When the aqueous [Ce(C4H5O6)(H2O)6]³⁺ ion (dodecahedral, singlet, ligand bound by 1 alcohol O and 1 carboxyl O, protonated at alcohol O and carboxyl O ×2; ligand, in any protonation state: L-tartrate) is calculated with B3LYP-D4/C-PCM with 12 explicit outer waters, the mean Ce–O bond length to the ligand's alcohol group is 2.082 angstrom, the average bond distance between Ce and the carboxyl O of the ligand is 2.590 angstrom, the mean bond length ⟨Ce–Ow⟩ is 2.461 angstrom, the number of solute–outer water hydrogen bonds with the solute as donor is 13 and the number of hydrogen bonds accepted from outer-sphere water molecules is 4.